Simulation summary

MgAl2O4 in Fd-3m, spinel structure, in shear on (111) along [11-2], other stresses relaxed / r2SCAN (remark: past the first instability in r2SCAN) / interatomic distance of the most elongated Mg-O neighbor pair at 52.5% applied shear strain 2.478 Å